Calculations on SnSi4C5 (P3m1) with HSE06@PBE yield a calculated band gap of 1.59 eV. Calculations on SnCdTeSe (P1) (lattice fixed to that of SnGeTeSe) with r2SCAN yield a calculated band gap of 0.00 eV. With HSE06, we obtain for ReMoO6 (Imma) (at 4.5 GPa) a calculated band gap of 0.00 eV. With HSE06, we obtain for Be3ZnO4 (Amm2) (+2.4% shear strain between [001] and [010]) a calculated band gap of 5.53 eV. Calculations on Hf2TiWO8 (Pmmm) (uniaxial [100] strain of +2.4%) with HSE06 yield a calculated band gap of 0.00 eV. With HSE06@PBE, we obtain for Cs2CdSeSO6 (R3m) (at 3 GPa) a calculated band gap of 4.95 eV. With PBE, we obtain for Si5GeN8 (Pm) (biaxial ε∥ = +0.75%, (001) plane) a calculated band gap of 3.83 eV. With GW (G0W0@PBEsol), we obtain for InGa3P4 (P-4m2) a calculated band gap of 1.96 eV. Calculations on ZrCS (C2/m) (biaxial ε∥ = -1%, (001) plane) with AM05 yield a calculated band gap of 0.00 eV. Calculations on Mo6PbS8 Chevrel phase (biaxial ε∥ = +2.4%, (0001) plane) with r2SCAN yield a calculated band gap of 0.00 eV. Calculations on Pb2HfZrO6 (R3m) with GW (G0W0@PBE) yield a calculated band gap of 3.50 eV. With PBE+rVV10L, we obtain for Li4CaCdSn2 (R-3m) (lattice fixed to that of Li4CaCdGe2) a calculated band gap of 0.00 eV.